Calculated properties

At the transition-state theory on r²SCAN+rVV10 level, the reaction Ir(MeCp)(chd) → C12H14Ir* + H* (by C-H scission; Ir(MeCp)(chd) = (1,3-cyclohexadiene)(methylcyclopentadienyl)iridium) on clean (0001) surface of ruthenium (1.01 nm² cell, gas at 10 Pa) (remark: this method missed its lab check on sticking probabilities; a higher saddle may lie on the way; assumes that the H is carried off; crowded by its periodic images; the adsorbed molecule has a nearly broken bond; with estimated vibrations) shows a log10 of the net rate per site in s⁻¹, ignoring competing reactions (150 °C) of 0.3, a log10 of the net rate per site in s⁻¹, ignoring competing reactions (250 °C) of 2.9, a log10 of the net rate per site in s⁻¹, ignoring competing reactions (350 °C) of 4.0 and a log10 of the net rate per site in s⁻¹, ignoring competing reactions (450 °C) of 4.0.

At the transition-state theory on ωB97M-V//r²SCAN+rVV10 level, the reaction C2H5O* + H2O → EtOH + OH* at a full inhibitor layer of ethanol (bound by EtOH + OH* → C2H5O* + H2O; 3.4 per nm²) on OH-terminated a-WO3 (4.1 OH/nm²) as a model for tungsten native oxide (1.46 nm² cell, gas at 10 Pa) (remark: r2SCAN+rVV10 missed its lab check on layers' densities and losses; a lower path may exist; one patch of a glass that a learned potential made; the loss may only thin the layer) shows a log10 of the net rate per site in s⁻¹, ignoring competing reactions (150 °C) of -9.3, a log10 of the net rate per site in s⁻¹, ignoring competing reactions (250 °C) of -6.9, a log10 of the net rate per site in s⁻¹, ignoring competing reactions (350 °C) of -5.3 and a log10 of the net rate per site in s⁻¹, ignoring competing reactions (450 °C) of -4.1.

At the transition-state theory on r²SCAN+rVV10 level, the reaction [C6H13S]* + Ru(tmm)(CO)3 → [C6H13S]Ru(tmm)(CO)2* + CO (Ru(tmm)(CO)3 = tricarbonyl(trimethylenemethane)ruthenium) at a full inhibitor layer of hexanethiol (bound by HexSH → C6H13S* + ½ H2; 6.1 per nm²) on bare Cu(111) (1.48 nm² cell, gas at 10 Pa) (remark: not checked against measurements; a structure isn't fully relaxed; from a constrained structure, not a true saddle; its electronic state is in doubt; the final products' energy is unknown; with estimated vibrations) shows a log10 of the net rate per site in s⁻¹, ignoring competing reactions (150 °C) of -108.7, a log10 of the net rate per site in s⁻¹, ignoring competing reactions (250 °C) of -88.2 and a log10 of the net rate per site in s⁻¹, ignoring competing reactions (350 °C) of -74.2.

According to transition-state theory on rev-vdW-DF2//r²SCAN+rVV10, the reaction O-H* + NiCp2 → O-Ni(C5H5)* + CpH (NiCp2 = bis(cyclopentadienyl)nickel) on methylated a-SiO2 (SiOCH model) with 2.8 Si-CH3 and 1.4 OH per nm² (1.45 nm² cell, gas at 10 Pa) (remark: this method missed its lab check on sticking probabilities; its electronic state is in doubt; one patch of a glass that a learned potential made; the slab may have a lower form) has a log10 of the net rate per site in s⁻¹, ignoring competing reactions (150 °C) of -4.0, a log10 of the net rate per site in s⁻¹, ignoring competing reactions (250 °C) of -3.3, a log10 of the net rate per site in s⁻¹, ignoring competing reactions (350 °C) of -2.9 and a log10 of the net rate per site in s⁻¹, ignoring competing reactions (450 °C) of -2.5.

At the transition-state theory on optB88-vdW//r²SCAN+rVV10 level, the reaction BuSH → SH* + C4H9* (BuSH = butanethiol) on pristine NiAl(110) (0.92 nm² cell, gas at 10 Pa) (remark: r2SCAN+rVV10 missed its lab check on sticking probabilities; the product can fall back, so it assumes a further step that takes 1 s; with estimated vibrations) shows a log10 of the net rate per site in s⁻¹, ignoring competing reactions (150 °C) of -4.3, a log10 of the net rate per site in s⁻¹, ignoring competing reactions (250 °C) of -5.1, a log10 of the net rate per site in s⁻¹, ignoring competing reactions (350 °C) of -6.4 and a log10 of the net rate per site in s⁻¹, ignoring competing reactions (450 °C) of -7.4.

According to transition-state theory on optB88-vdW//r²SCAN+rVV10, the reaction Al(iBu)3 → Al(iBu)2* + iBu* (Al(iBu)3 = triisobutylaluminium) at a full inhibitor layer of butanethiol (bound by BuSH → C4H9S* + ½ H2; 6.1 per nm²) on bare W(110) (1.48 nm² cell, gas at 10 Pa) (remark: not checked against measurements; from a constrained structure, not a true saddle; the final products' energy is unknown; with estimated vibrations) has a log10 of the net rate per site in s⁻¹, ignoring competing reactions (150 °C) of -133.8, a log10 of the net rate per site in s⁻¹, ignoring competing reactions (250 °C) of -109.0 and a log10 of the net rate per site in s⁻¹, ignoring competing reactions (350 °C) of -92.1.

At the transition-state theory on HSE06-D3(BJ)//r²SCAN+rVV10 level, the reaction Si-H* + MoO2Cl2 → Si-(MoO2Cl2·H)* on NH2/H-terminated Si(100)-(2×1) (one of each per dimer, all NH2 on the same side of the dimer row) (1.18 nm² cell, gas at 10 Pa) (remark: r2SCAN+rVV10 missed its lab check on sticking probabilities; an approximate top, which may be no true saddle; the product can fall back, so it assumes a further step that takes 1 s) shows a log10 of the net rate per site in s⁻¹, ignoring competing reactions (150 °C) of 1.4, a log10 of the net rate per site in s⁻¹, ignoring competing reactions (250 °C) of -0.7, a log10 of the net rate per site in s⁻¹, ignoring competing reactions (350 °C) of -3.0 and a log10 of the net rate per site in s⁻¹, ignoring competing reactions (450 °C) of -4.6.

At the transition-state theory on optB88-vdW//r²SCAN+rVV10 level, the reaction Ru(EtCp)2 → Ru(EtCp)* + EtCp* (Ru(EtCp)2 = bis(ethylcyclopentadienyl)ruthenium) on monoclinic HfO2(001) after amination to coverages of 3.8 nm⁻² bridging NH2 and 3.8 nm⁻² bridging OH (1.06 nm² cell, gas at 10 Pa) (remark: r2SCAN+rVV10 missed its lab check on sticking probabilities; a lower path may exist; crowded by its periodic images; the product can fall back, so it assumes a further step that takes 1 s; the slab has a lower form; with estimated vibrations) shows a log10 of the net rate per site in s⁻¹, ignoring competing reactions (150 °C) of -34.3, a log10 of the net rate per site in s⁻¹, ignoring competing reactions (250 °C) of -30.4, a log10 of the net rate per site in s⁻¹, ignoring competing reactions (350 °C) of -27.7 and a log10 of the net rate per site in s⁻¹, ignoring competing reactions (450 °C) of -25.8.

According to transition-state theory on optB88-vdW//r²SCAN+rVV10, the reaction O-H* + MoO2Cl2 → O-MoO2Cl* + HCl at a full inhibitor layer of pyridine (bound by pyridine → C5H4N* + H*; 2.0 per nm²), less one molecule per cell, on amorphous MoO3 with 4.1 × 10¹⁴ OH/cm² (model of Mo native oxide) (1.46 nm² cell, gas at 10 Pa) (remark: not checked against measurements; a lower path may exist; a structure isn't fully relaxed; from a constrained structure, not a true saddle; its electronic state is in doubt; one patch of a glass that a learned potential made; the constraint may raise the top; with estimated vibrations) has a log10 of the net rate per site in s⁻¹, ignoring competing reactions (250 °C) of 0.0, a log10 of the net rate per site in s⁻¹, ignoring competing reactions (400 °C) of -0.2 and a log10 of the net rate per site in s⁻¹, ignoring competing reactions (550 °C) of -0.3.

According to transition-state theory on ωB97M-V//r²SCAN+rVV10, the reaction O-H* + ZnEt2 → O-ZnEt* + C2H6 (ZnEt2 = diethylzinc) at a full inhibitor layer of (dimethylamino)trimethylsilane (bound by SiMe3(NMe2) + H* → SiC3H9* + C2H7N; 2.7 per nm²) on a-Al2O3 (7.2 OH/nm²) (1.11 nm² cell, gas at 10 Pa) (remark: not checked against measurements; one patch of a glass that a learned potential made; the slab has a lower form; with estimated vibrations) has a log10 of the net rate per site in s⁻¹, ignoring competing reactions (150 °C) of -0.7, a log10 of the net rate per site in s⁻¹, ignoring competing reactions (250 °C) of -0.7 and a log10 of the net rate per site in s⁻¹, ignoring competing reactions (350 °C) of -0.7.

According to transition-state theory on rev-vdW-DF2//r²SCAN+rVV10, the reaction MoO2Cl2 → MoO2Cl* + Cl* at a full inhibitor layer of 1,3-diisopropylimidazol-2-ylidene (bound by IiPr → C9H15N2* + ½ H2; 1.7 per nm²) on pristine TiN(100) (1.78 nm² cell, gas at 10 Pa) (remark: not checked against measurements; from a constrained structure, not a true saddle; its electronic state is in doubt; the product can fall back, so it assumes a further step that takes 1 s; with estimated vibrations) has a log10 of the net rate per site in s⁻¹, ignoring competing reactions (250 °C) of -3.9, a log10 of the net rate per site in s⁻¹, ignoring competing reactions (400 °C) of -2.8 and a log10 of the net rate per site in s⁻¹, ignoring competing reactions (550 °C) of -2.1.

According to transition-state theory on r²SCAN+rVV10, the reaction Hf(NEtMe)4 → Hf(NEtMe)3* + NEtMe* (Hf(NEtMe)4 = tetrakis(ethylmethylamido)hafnium) on bare TaN(100) (cubic, distorted) (1.54 nm² cell, gas at 10 Pa) (remark: this method missed its lab check on sticking probabilities; a structure isn't fully relaxed; an approximate top, which may be no true saddle; the ideal slab's distortion is peculiar to this cell) has a log10 of the net rate per site in s⁻¹, ignoring competing reactions (150 °C) of 4.1, a log10 of the net rate per site in s⁻¹, ignoring competing reactions (250 °C) of 4.0, a log10 of the net rate per site in s⁻¹, ignoring competing reactions (350 °C) of 3.9 and a log10 of the net rate per site in s⁻¹, ignoring competing reactions (450 °C) of 3.8.

According to transition-state theory on rev-vdW-DF2//r²SCAN+rVV10, the reaction Ge-H* + SiCl4 → Ge-Cl* + SiHCl3 on Si0.5Ge0.5(100)(2×1) at 1 ML H coverage (one H on each dimer atom) (1.22 nm² cell, gas at 10 Pa) (remark: this method missed its lab check on sticking probabilities; one random arrangement of the alloy) has a log10 of the net rate per site in s⁻¹, ignoring competing reactions (150 °C) of -13.2, a log10 of the net rate per site in s⁻¹, ignoring competing reactions (250 °C) of -10.6, a log10 of the net rate per site in s⁻¹, ignoring competing reactions (350 °C) of -8.8 and a log10 of the net rate per site in s⁻¹, ignoring competing reactions (450 °C) of -7.4.

At the transition-state theory on r²SCAN+rVV10 level, the reaction C2H5S* → C2H5* + S* at a full inhibitor layer of diethyl disulfide (bound by Et2S2 → 2 C2H5S*; 2.6 per nm²) on clean (110) surface of molybdenum (1.54 nm² cell) (remark: this method missed its lab check on layers' densities and losses; the loss may only thin the layer; the product can fall back, so it assumes a further step that takes 1 s; the products may lie far above their lowest places; with estimated vibrations) shows a log10 of the net rate per site in s⁻¹, ignoring competing reactions (150 °C) of 7.8, a log10 of the net rate per site in s⁻¹, ignoring competing reactions (250 °C) of 7.6, a log10 of the net rate per site in s⁻¹, ignoring competing reactions (350 °C) of 6.4 and a log10 of the net rate per site in s⁻¹, ignoring competing reactions (450 °C) of 5.5.

At the transition-state theory on rev-vdW-DF2//r²SCAN+rVV10 level, the reaction Ru(acac)2(CO)2 → Ru(acac)(CO)2* + acac* (Ru(acac)2(CO)2 = bis(acetylacetonato)dicarbonylruthenium) on m-ZrO2(-111) hydroxylated with 4.5 bridging OH nm⁻² (1.33 nm² cell, gas at 10 Pa) (remark: this method missed its lab check on sticking probabilities; a higher saddle may lie on the way; crowded by its periodic images; includes a rearrangement of the surface; the adsorbed molecule has a nearly broken bond; the product can fall back, so it assumes a further step that takes 1 s) shows a log10 of the net rate per site in s⁻¹, ignoring competing reactions (150 °C) of -2.0, a log10 of the net rate per site in s⁻¹, ignoring competing reactions (250 °C) of -2.1, a log10 of the net rate per site in s⁻¹, ignoring competing reactions (350 °C) of -4.5 and a log10 of the net rate per site in s⁻¹, ignoring competing reactions (450 °C) of -6.3.

According to transition-state theory on r²SCAN+rVV10, the reaction Ir(MeCp)(chd) → Ir(MeCp)* + chd (Ir(MeCp)(chd) = (1,3-cyclohexadiene)(methylcyclopentadienyl)iridium) on amorphous Si3N4 with surface densities of 4.3 NH2 and 4.3 NH per nm² (1.16 nm² cell, gas at 10 Pa) (remark: this method missed its lab check on sticking probabilities; a higher saddle may lie on the way; a lower path may exist; its edge-sharing tetrahedra may be unusually reactive; one patch of a glass that a learned potential made; the saddle covers only part of the step; the slab has a lower form; with estimated vibrations) has a log10 of the net rate per site in s⁻¹, ignoring competing reactions (150 °C) of -29.2, a log10 of the net rate per site in s⁻¹, ignoring competing reactions (250 °C) of -24.1, a log10 of the net rate per site in s⁻¹, ignoring competing reactions (350 °C) of -20.6 and a log10 of the net rate per site in s⁻¹, ignoring competing reactions (450 °C) of -18.0.

According to transition-state theory on r²SCAN+rVV10, the reaction Ru(tmm)(CO)3 → Ru(tmm)(CO)2* + CO (Ru(tmm)(CO)3 = tricarbonyl(trimethylenemethane)ruthenium) at a full inhibitor layer of ethanol (bound by EtOH + OH* → C2H5O* + H2O; 5.7 per nm²), less one molecule per cell, on wurtzite CoO(0001) with 5.7 bridging OH per nm² (a model of cobalt's native oxide) (1.40 nm² cell, gas at 10 Pa) (remark: not checked against measurements; from a constrained structure, not a true saddle; with estimated vibrations) has a log10 of the net rate per site in s⁻¹, ignoring competing reactions (150 °C) of -26.9, a log10 of the net rate per site in s⁻¹, ignoring competing reactions (250 °C) of -21.9 and a log10 of the net rate per site in s⁻¹, ignoring competing reactions (350 °C) of -18.4.

At the transition-state theory on optB88-vdW//r²SCAN+rVV10 level, the reaction [C4H9S]* + Ru(EtCp)2 → EtCp* + [C4H9S]Ru(EtCp) (Ru(EtCp)2 = bis(ethylcyclopentadienyl)ruthenium) at a full inhibitor layer of butanethiol (bound by BuSH → C4H9S* + H*; 2.5 per nm²), less one molecule per cell, on pristine TiC(100) (1.21 nm² cell, gas at 10 Pa) (remark: not checked against measurements; no saddle was found; the products lie above the transition state; with estimated vibrations) shows a log10 of the net rate per site in s⁻¹, ignoring competing reactions (150 °C) of -19.8, a log10 of the net rate per site in s⁻¹, ignoring competing reactions (250 °C) of -14.1 and a log10 of the net rate per site in s⁻¹, ignoring competing reactions (350 °C) of -11.2.

According to transition-state theory on ωB97M-V//r²SCAN+rVV10, the reaction Mo(MeCp)(CO)(NO)* + H2 → Mo(MeCp)(CO)(NO)(H2) (which leaves the surface) on AlN(0001), with NH2 on three in four of the top Al atoms and NH3 on the rest, carrying the product of Mo(MeCp)(CO)2(NO) → Mo(MeCp)(CO)(NO)* + CO (1.00 nm² cell, gas at 10 Pa) (remark: not checked against measurements; the polar slab has an unscreened field) has a log10 of the net rate per site in s⁻¹, ignoring competing reactions (150 °C) of -6.2, a log10 of the net rate per site in s⁻¹, ignoring competing reactions (250 °C) of -4.3, a log10 of the net rate per site in s⁻¹, ignoring competing reactions (350 °C) of -3.0 and a log10 of the net rate per site in s⁻¹, ignoring competing reactions (450 °C) of -2.1.

At the transition-state theory on optB88-vdW//r²SCAN+rVV10 level, the reaction HfCp(NMe2)3 → Hf(C5H5)(NMe2)2* + NMe2* (HfCp(NMe2)3 = (cyclopentadienyl)tris(dimethylamido)hafnium) on hydroxylated wurtzite ZnO(0001), with 5.6 bridging OH per nm² (1.08 nm² cell, gas at 10 Pa) (remark: r2SCAN+rVV10 missed its lab check on sticking probabilities; a lower, reacted state exists; includes a rearrangement of the surface; the adsorbed molecule has a nearly broken bond; the polar slab has an unscreened field; the product can fall back, so it assumes a further step that takes 1 s; the saddle may be that of another motion; with estimated vibrations) shows a log10 of the net rate per site in s⁻¹, ignoring competing reactions (150 °C) of 1.7, a log10 of the net rate per site in s⁻¹, ignoring competing reactions (250 °C) of 1.2, a log10 of the net rate per site in s⁻¹, ignoring competing reactions (350 °C) of -0.9 and a log10 of the net rate per site in s⁻¹, ignoring competing reactions (450 °C) of -3.5.